Computed values

Si(100)-(2×1) with one OH and one H on each dimer, all OH on the same side of the dimer row, etch step (*Si)2(*SiH)Si(OH) + HCl(g) → (*Si)(*SiH)SiCl(OH) + *SiH (HCl breaking the Si-Si back bond), 1.18 nm² cell by r2SCAN+rVV10 (remark: this method missed its lab check on barriers; a lower path may exist) → barrier height measured from the adsorbed state 2.26 eV, transition-state energy vs. reactants at infinite separation 1.73 eV, energy barrier for the back reaction 2.22 eV
methylated a-SiO₂ representing SiOCH, with surface densities of 2.8 nm⁻² for Si-CH₃ and 1.4 nm⁻² for OH, reaction Mo(C6H6)2 → Mo(C6H6)* + C6H6, 1.45 nm² cell by HSE06-D3(BJ)//r2SCAN+rVV10 (remark: r2SCAN+rVV10 missed its lab check on barriers; a lower path may exist; from a constrained structure, not a true saddle; one patch of a glass that a learned potential made; the slab may have a lower form) → barrier height measured from the adsorbed state 1.51 eV